AuIn<sub>2</sub> in Fm-3m, under 4 GPa pressure by GGA-PBEsol => lattice constant a 6.422 Å, density 10.70 g/cm³, mean distance to the nearest neighbour 2.781 Å, shortest distance from In to its first shell of neighbours 2.781 Å, longest distance from In to its first shell of neighbours 2.781 Å, change in volume -4.591 %; vs experimental value: AuIn2 (C1 (fluorite or antifluorite type), Fm-3m) at ambient pressure: a = 6.5 Å; AuIn2 (Fm-3m) at ambient pressure: density = 10.3 g/cm³
rock-salt lithium bromide by GGA-PBEsol => lattice constant a 5.410 Å, density 3.643 g/cm³, mean distance to the nearest neighbour 2.705 Å, mean distance from Br to its 6 nearest neighbours 2.705 Å; vs experimental value: a = 5.5 Å (rock-salt, powder X-ray diffraction), density = 3.464 g/cm³ (298 K, given as specific gravity)